Computed values

Task: estimate the HSE result for triclinic Pt₆Al₇InSi (P1, No. 1).
Answer: density of states within about 0.4 eV of the Fermi level 0.155 states/eV per atom and energy of mixing from Pt6In8Si and Pt6Al8Si in the R-3 structure 18.82 meV/atom